According to r2SCAN+rVV10, wz-AlN with Zr and compensating vacancies on 6.25% and 2.08% of the cation lattice sites, respectively (zero stress, single Al44Zr3N48 SQS, lowest-energy unconstrained switching path found, 48 f.u. reversed) has a volume per cation at the transition state of 21.56 Å^3, a lattice parameter ratio c/a of the transition-state structure of 1.570 and a theoretical bandgap (at the transition state) of 2.62 eV.
According to r2SCAN+rVV10, Al0.75Sc0.25N constrained to the flat-layered hexagonal structure and containing 18.8% Be on a cation basis plus compensating V_N on 6.25% of the N sublattice (cell and ions relaxed to zero stress, single Al27Sc12Be9N45 SQS cell) has a cell volume per cation of 20.75 Å^3 and a ratio of the c to the a lattice parameter of 1.258.
According to r2SCAN+rVV10, hafnium-doped zinc blende Al0.67Sc0.33N, 12.5% of cation sites, with vacancy compensation on 4.17% of cation sites (cell and ions relaxed to zero stress, single Al24Sc16Hf6N48 SQS cell) has a cell volume per cation of 24.64 Å^3.
At the r2SCAN+rVV10 level, sphalerite-type ZnO with Mg occupying 4.17% of the cation sublattice (cell and ions relaxed to zero stress, single Zn46Mg2O48 SQS cell) shows a cell volume per cation of 23.39 Å^3.
According to r2SCAN+rVV10, o-Hf0.5Zr0.5O2 (Pca2₁, polar) with 1.56% of O sites vacant and uncompensated (ε_xx = ε_yy = -2% referred to the polar phase's (001) plane, this phase's own lowest-energy orientation, one SQS realization, Hf16Zr16O63) has a cell volume per cation of 33.44 Å^3 and a half the trace of the in-plane stress tensor (tensile positive) of -0.2 GPa.
According to r2SCAN+rVV10, gadolinium- and cerium-doped Pca2_1 ZrO2 with the two dopants on 6.25% and 3.12% of the cation sites respectively and 1.56% of the O sites vacant for charge compensation (zero stress, single Zr29Gd2CeO63 SQS, lowest-energy unconstrained switching path found, 32 f.u. reversed) (remark: 4f levels left out) has a volume per cation at the transition state of 34.64 Å^3 and a theoretical bandgap (at the transition state) of 2.19 eV.
According to r2SCAN+rVV10, antipolar orthorhombic (Pbca) ZrO2 with La on 12.5% of the cation sites and compensating vacancies on 3.12% of the O sites, with the dopants clustered on neighbouring sites (no applied stress or strain, modeled with a Zr28La4O62 cell) has a cell volume per cation of 35.08 Å^3.
According to r2SCAN+rVV10, polar orthorhombic (Pca21) HfO2 with uncompensated vacancies on 1.56% of the O sites ((111) film at +2% biaxial strain, Hf32O63 cell, uniform polarization reversal with oxygen crossing the cation planes, through Pbcm) has a volume per cation at the transition state of 33.10 Å^3 and a theoretical bandgap (at the transition state) of 2.40 eV.
According to r2SCAN+rVV10, polar orthorhombic (Pca21) Hf0.5Zr0.5O2 with Al on 6.25% of the cation sites and compensating vacancies on 1.56% of the O sites (ε_xx = ε_yy = -2% referred to the polar phase's (111) plane, this phase's own lowest-energy orientation, one SQS realization, Hf15Zr15Al2O63) (remark: the best-oriented polar phase is strongly distorted) has a cell volume per cation of 33.00 Å^3 and a half the trace of the in-plane stress tensor (tensile positive) of -3.9 GPa.
According to r2SCAN+rVV10, wurtzite ZnO with 16.7% Mg on the cation sublattice ((0001) thin film under +1% biaxial strain, one quasirandom Zn40Mg8O48 supercell) has a cell volume per cation of 23.63 Å^3, a ratio of the c to the a lattice parameter of 1.569, a mean wurtzite internal parameter u of 0.3868 and a half the trace of the in-plane stress tensor (tensile positive) of 2.1 GPa.
At the r2SCAN+rVV10 level, polar orthorhombic (Pca21) ZrO2 with Ca on 3.12% of the cation sites and compensating vacancies on 1.56% of the O sites ((111) film at -2% biaxial strain, one quasi-random Zr31CaO63 cell) shows a cell volume per cation of 33.33 Å^3, a mean anion polar displacement (fluorite reference) of 0.286 Å and a half the trace of the in-plane stress tensor (tensile positive) of -7.7 GPa.
At the r2SCAN+rVV10 level, polar orthorhombic (Pca21) Hf0.5Zr0.5O2 with Ce on 6.25% of the cation sites ((001) film at +1% biaxial strain, one quasi-random Hf15Zr15Ce2O64 cell, uniform polarization reversal with the polar and spacer layers swapping roles) shows a volume per cation at the transition state of 34.53 Å^3 and a theoretical bandgap (at the transition state) of 2.61 eV.